Computed values

| compound | space group | case | theory | density of states at the Fermi level [states/eV per atom] |
|---|---|---|---|---|
| Ga2STe2 | R3m | - | PBE+D3(BJ) | 0.383 |
| TlInAsBr | Fmmm | - | rVV10 | 0.231 |
| PbSn9 | C2 | - | PBE+D3(BJ) | 0.455 |
| PtSeTe | P3m1 | at 3 GPa | LDA (VWN) | 0.357 |